Calculations on a freestanding sheet of indium(II) selenide (InSe) (ε_biax = +1.5% in plane) with PBE yield an electron affinity of 4.7 eV.
With PET-OMAD-S (machine-learned potential), we obtain for Al2GaSb3 in P3m1, trigonal (uniaxial strain ∥ [0001]: +2.4%) an elastic strain energy of 4.484 meV/atom and a uniaxial stress (tension positive) of 2.082 GPa.